Calculated properties

| Compound | Symmetry | Case | Functional | Remark | Result |
|---|---|---|---|---|---|
| α-aluminum(III) oxide | - | Cl–Hf defect pair (Cl(O)–Hf(Al)) | HSE | the host may rearrange around Cl_O–Hf_Al(-2); the host may rearrange around Cl_O(-1) | pair binding energy for Cl(O)[-1] + Hf(Al)[-1] → (Cl(O)-Hf(Al))[-2] (positive means attraction) 1.74 eV |
| Cd1 O4 Zn3 | P3m1, trigonal | - | r²SCAN with spin–orbit coupling | The undoped crystal's own electrons and holes change the coefficient by 10 μV/K or more up to 10¹⁸ per cm³ at 600 K and up to 10¹⁹ at 900 K, and the second set's often at heavier doping and lower temperature too. Those values, of which some even have their sign reversed, hang on the gap, and on giving electrons and holes the same relaxation time. r2SCAN usually makes a gap too narrow. HSE06 gives these bands a gap of 1.70 eV | intrinsic σ/τ at room temperature 3.7e-05 ×10¹⁸ per Ω m s |
| a-As0.11Sb0.1Se0.79 | - | - | r²SCAN | - | static dielectric constant 10.242 |
| Ca3 Pt1 | Pnma, orthorhombic | - | r²SCAN | - | V_zz at the Pt nucleus 12.6 ×10²¹ V/m²; electric field gradient asymmetry η at the platinum nucleus 0.28 |
| Ce1 Cr2 Na3 Se6 | C2/m, monoclinic | - | r²SCAN | - | electron occupation of the 4f subshell per cerium atom 1.3; occupied Ce 4f band centre relative to E_F -0.32 eV |
| YAuGa | Imm2 | 197Au Mössbauer spectrum | r²SCAN | - | QS(Au) 3.93 mm/s; V_zz at the Au nucleus 37.0 ×10²¹ V/m²; electric field gradient asymmetry η at the gold nucleus 0.09 |
| Ag1 Au1 Pd1 Sn2 | P4/nmm, tetragonal | - | r²SCAN | - | V_zz at the Au nucleus -15.0 ×10²¹ V/m²; electric field gradient asymmetry η at the gold nucleus 0.00; size of the Au NMR quadrupolar coupling C_Q 198 MHz; highest ν_NQR(Au) 99.2 MHz |
| C9H14Cl3HgN | Ama2, orthorhombic | - | r²SCAN+rVV10 | - | size of the Hg NMR quadrupolar coupling C_Q 233 MHz; highest ν_NQR(Hg) 125 MHz |
| Sc3InN(110)/ZnAs(010) | - | - | r²SCAN+rVV10 with HSE06 band edges | this method failed a lab check: a barrier's change between two metals on one substrate | n-type SBH 0.27 eV; p-type SBH 0.64 eV |
| ZnInGaO4 (IGZO) | R3m, rhombohedral | K atom occupying an In lattice site (K(In)) | DD-RSH-CAM | further charges may be stable; this method failed its lab check on such levels | acceptor ionization energy (0/-1) 2.14 eV; trap depth E_c − E_t (0/-1) 2.33 eV |
| BaAg2GeSeS3 | P1 | - | r²SCAN+rVV10 | - | root-mean-square displacement of Ag along one axis at 298 K 0.169 Å; root-mean-square displacement of Ba along one axis at 298 K 0.114 Å; root-mean-square displacement of Ge along one axis at 298 K 0.099 Å; root-mean-square displacement of Se along one axis at 298 K 0.112 Å; root-mean-square displacement of S along one axis at 298 K 0.114 Å |
| Ir1 La1 O1 Sb1 | P4/nmm, tetragonal | - | r²SCAN | - | V_zz at the Ir nucleus 5.38 ×10²¹ V/m²; electric field gradient asymmetry η at the iridium nucleus 0.00 |